| formula | space group | system | functional | remark | result |
|---|---|---|---|---|---|
| hydroxylated monoclinic HfO2(-111) surface (2.3 terminal OH/nm², 2.3 bridging OH/nm²) | - | surface Hf atom (bonded to 6 O and H; 1.7 Å below the adsorbate-free surface's top heavy atom) beside reacted Ta(NMe2)5 (turned into C10H31N5Ta (with H from the slab, on Hf and O)), coverage 0.76 per nm² | r2SCAN on r2SCAN+rVV10 geometries | other products may be lower; less sure, as electrons probably drifted into a level that the hole pulls down | Bader charge of Hf with the core hole (hole charge included) 2.74 e |
| BHCl2 adsorbed on Ir(111) | - | - | optB88-vdW//rev-vdW-DF2 | the same calculation in rev-vdW-DF2 missed its lab check on binding energies; some starts fell apart, so it may be short-lived | Gibbs adsorption energy within the harmonic approximation at 200 °C and 10 Pa 0.06 eV; Gibbs adsorption energy within the harmonic approximation at 300 °C and 10 Pa 0.32 eV; Gibbs adsorption energy within the harmonic approximation at 400 °C and 10 Pa 0.58 eV |
| NiSi | Pnma, orthorhombic | In diffusion via vacancies, on Si's site, paired with a vacancy of Si, axes b < a < c, rich limits set by the pure elements or spontaneous vacancies, ignoring other compounds | DFT (r2SCAN) | this method missed its lab check; an upper bound; diffusion in real samples may be far faster | E_a for diffusion, equilibrium c_v, Ni-rich 1.99 eV; E_a for diffusion, equilibrium c_v, Si-rich 2.94 eV |
| HfO4Zr | Pc, monoclinic | vacant O site, on the O site with 2 Hf + 1 Zr neighbours at a mean 2.11 Å, net spin 0 μB at charge +2 and 1 μB at charge +1 | DD-r2SCAN | such values missed their lab check | vertical emission energy for recombination of a conduction band electron with the defect in charge state +2 1.02 eV; vertical absorption energy for exciting an electron from the defect at charge +1 to the conduction band 3.44 eV |
| gaseous WCl4(OH) | - | name: tetrachloro(hydroxo)tungsten | ωB97X-D3(BJ) | - | zero-point energy correction 0.515 eV; lowest vibrational frequency in the harmonic approximation 70 cm^-1; ω_max (harmonic) 3852 cm^-1 |
| amorphous Ga-Zn oxide (Ga:Zn = 1:1) | - | O atom (bonded to 1 Ga and 2 Zn; 3.39 Å from the defect) at an O vacancy (charge +2; the missing O was bonded to 2 Ga and 1 Zn; nearest metals Zn at 2.7 Å, Ga at 2.7 Å, Ga at 3.1 Å, Zn at 3.7 Å and Ga at 3.8 Å) | DFT (r2SCAN) | not checked against measurements; a learned potential made the glass; without the cell's charged background, about 0.2 eV higher per unit of positive charge; with the core hole its sign may differ | ΔE_B(O 1s, initial state) with respect to the pristine-film O average -0.10 eV; change in the atom's initial-state O 1s binding energy on introducing the defect 0.21 eV |
| zincblende AlSb | - | interstitial Mg | DD-RSH-CAM | the guest may have taken a host atom's site | nearest-neighbour Mg–Sb distance, charge state 0 2.64 angstrom |
| Ge4Rh | P3121, trigonal | r2SCAN structure | DFT (r2SCAN) | - | Sharvin conductance per unit area through the (0001) plane 0.302 ×10¹⁵ S/m²; Sharvin conductance per unit area through the (10-10) plane 0.183 ×10¹⁵ S/m²; Sharvin conductance per unit area through the (11-20) plane 0.181 ×10¹⁵ S/m²; Sharvin conductance per unit area through the (10-11) plane 0.232 ×10¹⁵ S/m² |